DFT results

PBEsol predicts that Rb2CaSnCl5Br [Amm2] (remark: doubtful: the cell and its end members may not have kept one structure) has a mixing energy relative to Rb2Ca2Cl5Br and Rb2Sn2Cl5Br in the Cmmm structure of 12.63 meV atom⁻¹.